SrCu2SnSb2 [P-3m1] by MS-PBEl => density of states within about 0.2 eV of the Fermi level 0.184 states/eV per atom